{"formula": "4H-carborundum", "case": "Er dopant on a Si site (ErSi), 4H polytype, quasi-cubic Si site, q = +1, spin moment 2 μB, defect density 1e20 cm⁻³, without phonon-carrier scattering, isotropic average", "xc": "PBEsol (partly with r2SCAN force constants) + T-matrix and Boltzmann transport", "remark": "the same calculation in r2SCAN missed its lab check on dopants that give free carriers; the defect's scattering is probably a little low; leaves out scattering by the defect's spin or reorientation; rough, as its electronic state depends on the k-points; sensitive to a small gap between the defect's levels", "LTC at 300 K with the defect modelled solely by changes in interatomic force constants [W/m·K]": 160}
{"formula": "alpha-Al2O3", "sg": "R-3c", "case": "Bi on Al's site, charge +2, no free-carrier scattering, 1e20 defects/cm³", "xc": "HSE06 (partly with r2SCAN force constants) + T-matrix and Boltzmann transport", "remark": "the same calculation in r2SCAN missed its lab check on dopants that give free carriers; the defect's scattering is probably a little low; may not be converged in the phonon mesh", "phonon thermal conductivity normal to the c-axis at 300 K [W/m·K]": 23.4, "κL ∥ c at 300 K [W/m·K]": 24.4}
{"formula": "zinc telluride", "case": "Ge dopant on a Te site (GeTe), q = -2, no scattering by free electrons or holes", "xc": "PBEsol (partly with r2SCAN force constants) + T-matrix and Boltzmann transport", "remark": "the same calculation in r2SCAN missed its lab check on dopants that give free carriers; the defect's scattering is probably a little low; the change in the bonds probably reaches beyond the atoms calculated", "lattice heat conductivity for 1 × 10¹⁷ defects per cubic centimetre at 300 K [W/m·K]": 21.6, "κph (T = 300 K, n_def = 1 × 10¹⁸ cm⁻³) [W/m·K]": 21.5, "phonon thermal conductivity at 300 K and a defect density of 1 × 10¹⁹ cm⁻³ [W/m·K]": 20.9, "lattice heat conductivity for 1 × 10²⁰ defects per cubic centimetre at 300 K [W/m·K]": 16.8, "κph (T = 300 K, n_def = 1 × 10²¹ cm⁻³) [W/m·K]": 7.78}
{"formula": "rhombohedral IGZO", "sg": "#160", "case": "Ba dopant on an In site (BaIn), modeled as ordered, q = -1 defects at 1E20/cm³, no phonon scattering by electrons or holes", "xc": "HSE06 (partly with r2SCAN force constants) + T-matrix and Boltzmann transport", "remark": "the same calculation in r2SCAN missed its lab check on dopants that give free carriers; the defect's scattering is probably a little low; the real, disordered material conducts heat much less well", "phonon thermal conductivity normal to the c-axis at 300 K [W/m·K]": 22.2, "κL ∥ c at 300 K [W/m·K]": 14.9}
{"formula": "zinc(II) oxide", "case": "Pd dopant on a Zn site (PdZn), q = +1, S = 3/2, n_def = 1×10²⁰ cm⁻³, without phonon–carrier scattering, orientational average", "xc": "HSE06 (partly with r2SCAN force constants) + T-matrix and Boltzmann transport", "remark": "the same calculation in r2SCAN missed its lab check on dopants that give free carriers; the defect's scattering is probably a little low; leaves out scattering by the defect's spin or reorientation", "LTC at 300 K with the defect modelled solely by changes in interatomic force constants [W/m·K]": 47.2}
{"formula": "monoclinic HfO2", "sg": "P21/c", "case": "Au on Hf's site, charge -3, Au relaxed off the site, like an interstitial beside a vacancy, no free-carrier scattering, 1e20 defects/cm³, axes a < b < c", "xc": "PBEsol (partly with r2SCAN force constants) + T-matrix and Boltzmann transport", "remark": "the same calculation in r2SCAN missed its lab check on dopants that give free carriers; the defect's scattering is probably a little low; the host's anharmonic force constants fit less well than usual", "κL along a at 300 K [W/m·K]": 7.97, "lattice contribution to the thermal conductivity along [010] at 300 K [W/m·K]": 8.92, "lattice contribution to the thermal conductivity normal to both the a and b axes at 300 K [W/m·K]": 6.96}
{"formula": "bixbyite In2O3", "case": "Er on In's site, C2-symmetric In site, charge +2, no free-carrier scattering", "xc": "PBEsol (partly with r2SCAN force constants) + T-matrix and Boltzmann transport", "remark": "the same calculation in r2SCAN missed its lab check on dopants that give free carriers; the defect's scattering is probably a little low", "lattice heat conductivity for 1 × 10¹⁷ defects per cubic centimetre at 300 K [W/m·K]": 12.8, "κph (T = 300 K, n_def = 1 × 10¹⁸ cm⁻³) [W/m·K]": 12.8, "phonon thermal conductivity at 300 K and a defect density of 1 × 10¹⁹ cm⁻³ [W/m·K]": 12.4, "lattice heat conductivity for 1 × 10²⁰ defects per cubic centimetre at 300 K [W/m·K]": 10.4, "κph (T = 300 K, n_def = 1 × 10²¹ cm⁻³) [W/m·K]": 5.93}